Calculations on a Cu-for-Pd substitution (Cu_{Pd}) in PbPdF₄ in I4/mcm (substitution level 1/4) with DFT-PBEsol yield a net spin moment of the cell of 1 μB and a largest spin moment on one atom of 0.682 μB. With hybrid DFT (HSE06), we obtain for a neutral Ba antisite on the Ca site (Ba_{Ca}) in Ba₂CaIn₂Sb₄ in C2/m (supercell of 36 atoms) a density of states within about 0.4 eV of the Fermi level of 0.190 states/eV per atom. Calculations on a (11-20)-oriented film of Ca₂LaAg₂Ge₂ (around 11 Å in thickness, indices relative to the ordered structure's axes, outermost Ag exchanged for Au) with mBEEF yield a work function of 3.37 eV. Calculations on a neutral vacant Sb site (Va_{Sb}) in NpSbSe in P4/nmm (supercell of 24 atoms) with DFT-PBEsol yield a density of states within about 0.4 eV of the Fermi level of 2.064 states/eV per atom, a spin polarisation near the Fermi level of 90.83 %, a net spin moment of the cell of 30.53 μB and a largest spin moment on one atom of 3.525 μB. With hybrid DFT (HSE06), we obtain for the (10-10) surface of Sc2ZrN3 in P-3m1 (5.5 Å film) a work function of 3.73 eV. With r²SCAN+D3(BJ)-ATM+SOC, we obtain for a Bi-for-Te substitution (Bi_{Te}) in RhGeTe in Pbca (substitution level 1/8) a substitution energy of 1.08 eV. Calculations on Sr₆PtBi₂ in P-62m with hybrid DFT (HSE06) yield a density of states within about 0.2 eV of the Fermi level of 0.573 states/eV per atom. Calculations on a neutral vacant Pt site (Va_{Pt}) (site 2 of 4) in Pt₂Se₃Te in P3m1 (supercell of 36 atoms) with rVV10 yield a density of states within about 0.4 eV of the Fermi level of 0.381 states/eV per atom. Calculations on the RbMgSb (100) surface in P4/nmm (film 7.3 angstroms in thickness) with WC yield an ionization potential of 3.39 eV. With PET-OMAD-S (machine-learned potential), we obtain for Sc4AgIn2Ga in R-3m a bulk modulus of 76 GPa. Calculations on the NbMoCo₄ (10-10) surface in P-3m1 (film 4.0 angstroms in thickness) with PBEsol+DMFT yield a largest lasting moment of a d shell in the paramagnet of 0.545 μB, a largest instantaneous moment of a d shell of 1.817 μB and a mass enhancement of the quasiparticles of 1.617. With DFT (r2SCAN), we obtain for Cs₄MgP₂ in R-3m a hole mass (harmonic mean over directions) of 1.687 m_e, a shear modulus (Hill average) of 5.03 GPa, a Young's modulus (Hill average) of 13.36 GPa, an elastic constant C11 of 21.67 GPa, an elastic constant C12 of 9.06 GPa and an elastic constant C13 of 6.49 GPa. Calculations on BaAg₂GaSn in P4/nmm with r²SCAN+SOC yield a calculated band gap of 0.00 eV. Calculations on the B₂NP (100) surface in Pmn2₁ (film 10.0 angstroms in thickness) with hybrid DFT (HSE06) yield a calculated smallest direct gap of 2.629 eV. Calculations on MnFeCoPd8 in Cm with MACE-MPA-0 (machine-learned potential) yield a shear modulus (Hill average) of 59.62 GPa, a Young's modulus (Hill average) of 158.8 GPa, a highest zone-centre vibration of the computed cell of 206.6 cm⁻¹, an energy of mixing from Fe2CoPd8 and Mn2CoPd8 in the C2/m structure of 2.477 meV/atom, a Poisson's ratio (Hill average) of 0.332 and a longitudinal speed of sound in a polycrystal of 4.761 km/s. Calculations on the (001) surface of C54 TiGe2 in Fddd (8.7 Å film) with PET-OMat-S (machine-learned potential) yield a surface energy of 1.33 J/m2. With MVS, we obtain for BaAuNiF₆ in C2 a magnetic moment of 0.11 μB/atom. Calculations on the (11-20) face of ZnSe (zinc selenide) in R3m (film 4.0 angstroms in thickness) with HISS yield an electron affinity of 2.91 eV. In experiments on ZnSe (F-43m), the electron affinity is 4.09 eV (300 K). With DFT-PBEsol, we obtain for LaCu₃Ge₂ in P6₃/mmc an elastic constant C33 of 158.2 GPa, an elastic constant C44 of 45.64 GPa, a Poisson's ratio (Hill average) of 0.341, a longitudinal speed of sound in a polycrystal of 4.513 km/s, a transverse speed of sound in a polycrystal of 2.215 km/s and an elastic Debye temperature of 289.2 K. With MACE-MPA-0 (machine-learned potential), we obtain for Ag₃Cu₂ in I4/mmm a bulk modulus of 94 GPa. Calculations on Ti6VFe2Pt3N3 in C2/m with hybrid DFT (HSE06) yield a largest spin moment on one atom of 2.922 μB. Calculations on the Ti₃Nb₂C₄ (001) surface in C2/m (film 13.1 angstroms in thickness) with PET-OMat-S (machine-learned potential) yield a surface energy of 1.93 J/m2. Calculations on the MgZrRh (001) surface in Pnma (film 12.2 angstroms in thickness) with r²SCAN+SOC yield a calculated band gap of 0.00 eV. With DFT (LDA), we obtain for an Au-for-Cd substitution (Au_{Cd}) (site 1 of 2) in Mg₅Cd₃S₈ in P-4 (substitution level 1/6) (remark: doubtful: the moment doesn't fit the electron count, so bands are partly filled on this k-mesh) a net spin moment of the cell of 0.841 μB and a largest spin moment on one atom of 0.229 μB.